Calculated properties

| compound | space group | system | functional | remark | result |
|---|---|---|---|---|---|
| NaHTe | P4/nmm | - | DFT-LDA | - | lowest zone-center optical phonon frequency (negative if imaginary) -206.6 cm⁻¹; strong optical absorption onset E<sub>onset</sub> at 10 μm⁻¹ 3.464 eV; optical reflectivity at a wavelength of 589 nm 19.16 %; refractive index at a wavelength of 589 nm 2.555; extinction coefficient at 589 nm 0.052; refractive index at a wavelength of 193 nm 1.075 |
| TaTcIrGa | P4<sub>2</sub>/mmc | - | PET-OMAD-S (machine-learned potential) | - | lowest zone-center optical phonon frequency (negative if imaginary) 86.74 cm⁻¹ |
| C<sub>8</sub>H<sub>18</sub>N<sub>2</sub>O<sub>4</sub> | C2/m | at 3 GPa | rVV10 | - | lowest zone-center optical phonon frequency (negative if imaginary) -98.12 cm⁻¹ |
| CdCuZn<sub>2</sub>O<sub>4</sub> | P2/m | - | MACE-MPA-0 (machine-learned potential) | - | lowest zone-center optical phonon frequency (negative if imaginary) -141.3 cm⁻¹ |
| NdYIn<sub>2</sub>Al<sub>4</sub> | P4/mmm | - | r²SCAN | - | lowest zone-center optical phonon frequency (negative if imaginary) 85.66 cm⁻¹ |
| WMoCo<sub>8</sub>Al<sub>2</sub> | P3m1 | - | r²SCAN | doubtful | lowest zone-center optical phonon frequency (negative if imaginary) 78.36 cm⁻¹ |
| MgHg<sub>2</sub>Zn<sub>2</sub>Se<sub>5</sub> | I-4m2 | - | PET-OMAD-S (machine-learned potential) | - | lowest zone-center optical phonon frequency (negative if imaginary) 20.93 cm⁻¹ |
| PdNiSn | P-62m | - | MACE-MPA-0 (machine-learned potential) | - | lowest zone-center optical phonon frequency (negative if imaginary) 68.09 cm⁻¹ |